Task: estimate the r2SCAN+rVV10 result for cubic Cs₂LiCmI₆ (Fm-3m).
Answer: closest Li–I contact distance 2.93 Å, d_NN(Cm–I) 3.04 Å and closest Cs–I contact distance 4.22 Å

Task: estimate the r2SCAN+U result for monoclinic Ba₂NpO₂(PO₄)₂ (C2/m).
Answer: closest P–O contact distance 1.52 Å, closest Np–O contact distance 1.76 Å and closest Ba–O contact distance 2.66 Å

Task: estimate the r2SCAN result for V8Fe (I4/mmm).
Answer: closest V–Fe contact distance 2.53 Å and V–V nearest-neighbor distance 2.56 Å

Task: estimate the r2SCAN+U result for YbFePoO6 (P-31c).
Answer: closest Fe–O contact distance 2.03 Å, closest Po–O contact distance 2.04 Å and closest Yb–O contact distance 2.26 Å